First-principles data

Q: What does DD-PBE0 give for the O$_{2}$ interstitial in amorphous In-Ga oxide with a cation ratio of In:Ga = 1:2 (at a site beside a void where it rests at charge 0 as a triplet O2 molecule, with O bonded to In at 2.48 Å, and O bonded to no metal, Fermi level at the conduction band minimum, against O2 gas) (remark: a learned potential made the glass; not checked against measurements, and a related check on crystals missed; without dispersion; one site in one model)?
A: The E^f (q = 0) is 1.74 eV, the E^f (q = -1) is 0.49 eV and the E^f (q = -2) is -0.69 eV.

Q: What does scalar-relativistic r2SCAN give for a single gas-phase pair of neutral Rb and Pd atoms (lowest electronic state found, spin-unrestricted)?
A: The net number of unpaired spins at a separation of 1.4 Å is 1, the net number of unpaired spins at a separation of 1.5 Å is 1, the net number of unpaired spins at a separation of 1.6 Å is 1, the net number of unpaired spins at a separation of 1.8 Å is 1, the net number of unpaired spins at a separation of 2 Å is 1 and the net number of unpaired spins at a separation of 2.2 Å is 1.